Simulation summary

[PBE] Ag8Te5Se3 [P1]: mass per unit volume = 6.84 g/cm3, E_coh per atom = 2.55 eV per atom